Crystal, Symmetry, System, Method, Result
Y₁₂Ga₃O₅, Ia3̄d, -, r²SCAN, formation energy from the elements -1.8 eV per atom
Mo₆Ni₃GaN₂, P2₁, "neutral missing N atom (v(N)), in the nitrogen-rich limit", r²SCAN, defect formation enthalpy ΔHf 1.4 eV
GaRh2O6, P42/mnm, -, r²SCAN, formation energy from the elements -1.2 eV per atom
FeAlCrO4, Imma, -, r²SCAN, formation energy from the elements -2.4 eV per atom
MgBe₂S₃, Cc, -, HSE06, calculated minimum direct band gap 4.36 eV; density ρ 2.29 g/cm³; decomposition energy (negative if stable) 64 meV atom⁻¹
CaTi₆O₁₂, C2/m, -, r²SCAN, B0 178 GPa
Ti₃Cu₁₆O, P3̄, -, r²SCAN, density ρ 8.21 g/cm³; decomposition energy (negative if stable) 63 meV atom⁻¹; cohesive energy Ec 4.22 eV per atom; DOS at the Fermi level 0.39 per eV per atom
B₇O₂N₅F₂, P2₁, -, DD-r²SCANH, calculated band gap 8.2 eV
MnW7Se16, P-6m2, -, r²SCAN+rVV10, volume 21 A^3/atom
LiCa₂AlAs₂Se, P2/m, -, r²SCAN, calculated band gap 1.3 eV
VSbO4, C2/c, (011) surface, r²SCAN+rVV10, ionization energy 6.3 eV
Ni12Au7Ga4, C2/m, (001) surface, r²SCAN, r2SCAN Ead(COOH) -0.93 eV; r2SCAN Ead(HCOO) -0.91 eV; r²SCAN relative adsorption energy ΔΔE_ads(COOH − HCOO) -0.02 eV